Computed values

Calculations on As in an interstitial position (As(i)) in cubic boron phosphide with HSE06 yield a nearest-neighbor As-B distance (charge state +1) of 1.91 Å, a nearest-neighbor As-B distance (charge state 0) of 1.91 Å and a nearest-neighbor As-B distance (charge state -1) of 1.92 Å. Calculations on a substitutional As impurity at the N site (As(N)) in zinc-blende boron nitride with r2SCAN yield a nearest-neighbor As-B distance (charge state +1) of 1.80 Å, a displacement of As from the lattice site in charge state +1 of 0.03 Å, a nearest-neighbor As-B distance (charge state 0) of 1.81 Å and a displacement of As from the lattice site in charge state 0 of 0.00 Å.